Simulation summary

| Formula | Symmetry | System | Theory | Remark | Static dielectric constant ε0 | expt. |
|---|---|---|---|---|---|---|
| Ag2SrTe2 | P-3m1 | - | r²SCAN | - | 13.1 | - |
| Rb4Pd2AsP3 | Pm | - | r²SCAN | doubtful | 10.9 | - |
| Y2O3 | Pbcn | pressure: 15 GPa | PBEsol | - | 17.5 | Y2O3 (Ia-3): static permittivity = 15 (gate dielectric) |
| SnAg2F6 | P-31m | - | r²SCAN | - | 6.6 | - |